At the DFT (PBEsol) level, a freestanding sheet of Ga1 In1 S2 shows a calculated bandgap of 2.0 eV.
At the r2SCAN+rVV10 level, Co1 Ni3 Si4 Zr2 in No. 21 shows a total magnetic moment per atom of 0.1 μ_B/atom.